Within r2SCAN, TlAgZnF6 in P-31c is found to have a phonon cutoff frequency of 435 cm⁻¹, a highest Γ-point LO phonon wavenumber of 435 cm⁻¹, a ⟨ω$_{ph}$⟩ of 214 cm⁻¹, a Debye temperature from the mean phonon frequency of 411 K, a maximum phonon gap of 30 cm⁻¹ and a phonon zero-point energy E$_{ZP}$ of 39.8 meV/atom.
Within r2SCAN, orthorhombic LaScO$_{3}$ in Pnma is found to have a phonon cutoff frequency of 669 cm⁻¹, a ⟨ω$_{ph}$⟩ of 311 cm⁻¹, a Debye temperature from the mean phonon frequency of 597 K, a maximum phonon gap of 72 cm⁻¹, a phonon zero-point energy E$_{ZP}$ of 57.9 meV/atom and a mass-specific isochoric heat capacity at 298 K of 0.436 J g⁻¹ K⁻¹.
Within r2SCAN+rVV10, AsP$_{3}$ in Cm (remark: may be too low, without LO-TO splitting) is found to have a phonon cutoff frequency of 500 cm⁻¹.
A15 Mo$_{3}$Sn was studied in r2SCAN, where its phonon cutoff frequency equals 257 cm⁻¹, its ⟨ω$_{ph}$⟩ equals 181 cm⁻¹, its Debye temperature from the mean phonon frequency equals 347 K, its maximum phonon gap equals 0 cm⁻¹, its phonon zero-point energy E$_{ZP}$ equals 33.6 meV/atom and its mass-specific isochoric heat capacity at 298 K equals 0.229 J g⁻¹ K⁻¹.
Within r2SCAN+rVV10, Ag$_{2}$CdGeTe$_{2}$Se$_{2}$ in Fmm2 (remark: may be too low, without LO-TO splitting) is found to have a phonon cutoff frequency of 254 cm⁻¹.
Na$_{2}$Li$_{3}$FeO$_{4}$ in Pnnm was studied in r2SCAN+U, where its phonon cutoff frequency equals 765 cm⁻¹, its highest Γ-point LO phonon wavenumber equals 765 cm⁻¹, its ⟨ω$_{ph}$⟩ equals 354 cm⁻¹, its Debye temperature from the mean phonon frequency equals 679 K, its maximum phonon gap equals 22 cm⁻¹ and its phonon zero-point energy E$_{ZP}$ equals 65.8 meV/atom.
Within r2SCAN+rVV10, Ag2HgGeTe3Se in Cm (remark: may be too low, without LO-TO splitting) is found to have a phonon cutoff frequency of 265 cm⁻¹.
RbTbSe2 in R-3m was studied in r2SCAN+rVV10, where its phonon cutoff frequency equals 203 cm⁻¹, its highest Γ-point LO phonon wavenumber equals 203 cm⁻¹, its ⟨ω$_{ph}$⟩ equals 113 cm⁻¹, its Debye temperature from the mean phonon frequency equals 216 K, its maximum phonon gap equals 0 cm⁻¹ and its phonon zero-point energy E$_{ZP}$ equals 21.0 meV/atom.